At the RPBE//rev-vdW-DF2 level, bond cleavage in H2O2* to yield OOH* and H* on Ir(111) with an acetylacetonate adlayer of 3.1 ligands nm⁻² (1.61 nm² cell, acac: acetylacetonate) (remark: the layer has a lower arrangement that the search missed; the search may have missed a lower arrangement of the layer) shows a reaction barrier measured from the adsorbed reactant of 1.12 eV.
At the optB88-vdW//rev-vdW-DF2 level, the reaction Al(CH3)2(Cp)* → Al(CH3)2* + (Cp)* on Al/Cu-terminated η2-CuAl(001) (axes b < c < a) (remark: the same calculation in rev-vdW-DF2 missed its lab check) shows a reaction barrier measured from the adsorbed reactant of 0.08 eV and an energy of the activated complex relative to the reactant in the gas phase of -1.55 eV.